When PdKCsI₂Cl₂ in P2/m is calculated with r²SCAN+rVV10 (remark: doubtful: it includes the strain energy of another functional's geometry), the energy of mixing from CsKPdCl4 and CsKPdI4 in the Pmmm structure is -6.684 meV/atom.